Within PBEsol, Ir$_4$BiSb$_3$P$_4$ (space group #1) is found to have an E$_{form}$ of -0.5 eV atom⁻¹. Sc$_3$PtO (space group #221) was studied in PBEsol, where its E$_{form}$ equals -1.8 eV atom⁻¹. Within LDA, LaHf$_2$In$_3$ (space group #123) (remark: doubtful: it includes the strain energy of another functional's geometry) is found to have an E$_{form}$ of -0.2 eV atom⁻¹. Sr$_2$IrRhN$_2$ (space group #47) was studied in r²SCAN+SOC, where its E$_{form}$ equals -0.7 eV atom⁻¹.